crystal; symmetry; case; functional; result
Ta2Ru3Co3; P4mm; neutral Co vacancy (next to 6 Co, 2 Ru and 4 Ta), 32-atom cell, from the pure elements; r²SCAN; defect formation enthalpy ΔH_f 2.0 eV
ZrPt6Sn; P4/mmm; silicon replacing tin, 1 in 4; HSE06; density of states within about 0.4 eV of the Fermi energy 0.220 states/eV per atom